Formula; Space group; Case; lab value; Functional; Result
BiMnVO5; P-1; -; -; r²SCAN+U; "density 5.80 g/cm³; energy above competing phases -26 meV/atom"
Br8ReV2; P2; -; -; r²SCAN+U; density 4.96 g/cm³
AsGeH3O6; P1; -; -; r²SCAN+rVV10; magnetic moment 0.00 μB per atom
B6MoTaTi; P-6m2; -; -; r2SCAN; formation energy -0.71 eV per atom
BK3P2; Immm; -; -; PBE; formation energy -0.41 eV per atom
NaYS2 (sodium yttrium sulfide); R-3m; -; -; HSE06; "calculated least direct gap 4.17 eV; density 3.23 g/cm³; energy above competing phases -153 meV/atom"
AgBi2F12; P-1; -; -; r²SCAN+rVV10; magnetic moment 0.00 μB per atom
α-chromia; -; -; -; r2SCAN; magnetic moment 0.00 μB per atom
Al2Pa; P6_3/mmc; -; -; r2SCAN; "density 8.09 g/cm³; energy above competing phases -76 meV/atom; cohesive energy 4.86 eV/atom; states at Fermi level 0.99 per eV per atom"
CdCuF4; R-3; -; -; PBE; "density 4.35 g/cm³; energy above competing phases 45 meV/atom; cohesive energy 3.29 eV/atom"
ClF2Ga; C2/m; -; -; r²SCAN+rVV10; formation energy -2.36 eV per atom
SnTeZr; P4/nmm; -; -; r2SCAN; volume 24.6 Å³ per atom
FLiNi3O3; P4/mmm; -; -; r²SCAN+U; "largest atomic moment 1.67 μB; magnetisation 0.00 T; lead of parallel spins over the best other order -105.2 meV per magnetic atom"
Lu2ScBi3; P63/mcm; -; -; r2SCAN; formation energy -0.88 eV per atom
AgCd2F3Na2O2; I4mm; -; -; r2SCAN; formation energy -1.88 eV per atom
BeF2O5P2; C2/c; -; -; r²SCAN+rVV10; volume 11.7 Å³ per atom
ScTe2Th; P6_3/mmc; -; -; r2SCAN; formation energy -1.28 eV per atom
Zr2Ir2In; P4/mbm; -; -; r2SCAN; magnetic moment 0.00 μB per atom
ordered BSe0.5S0.5; R-3m; -; -; r2SCAN; "density 3.49 g/cm³; energy above competing phases 42 meV/atom; cohesive energy 4.76 eV/atom"
Lu2Co17; R-3m; transition: Curie; Lu2Co17 (P63/mmc): Curie temperature = 1210 K; PBE force theorem, Monte Carlo; Curie temperature by the force theorem 1206 K
CuP3Si2; Imm2; -; -; r2SCAN; "density 3.30 g/cm³; energy above competing phases -95 meV/atom; cohesive energy 4.17 eV/atom"
MoU2; Fmmm; -; -; r2SCAN; magnetic moment 0.00 μB per atom
Au2ScSi2; I4/mmm; -; -; r2SCAN; formation energy -0.40 eV per atom
cotunnite (lead chloride); -; -; density = 5.8 g/cm³ (cotunnite), cohesive energy = 797.8 kJ/mol, or 2.756 eV per atom (standard enthalpy of atomisation at 298 K); r2SCAN; "density 5.76 g/cm³; energy above competing phases -733 meV/atom; cohesive energy 3.20 eV/atom"